First-principles data

Crystal & Space group & Functional & Formation energy [eV/atom] & experimental value \\
\hline
K3RhH4F10 & P1 & r2SCAN+rVV10 & -2.23 & - \\
MgMoO4 & Cmcm & r2SCAN+rVV10 & -2.51 & MgMoO4 (C2/m): formation enthalpy = -329.9 kcal/mol (298 K) \\